Calculated properties

Calculations on the (112) face of Ba₂Ga in Pnma, #62 with r2SCAN+rVV10 yield a WF of 2.7 eV.

Calculations on the (0001) face of Zr₁₀N₁₁ in P3̄m1, #164 with r2SCAN meta-GGA yield a WF of 6.5 eV.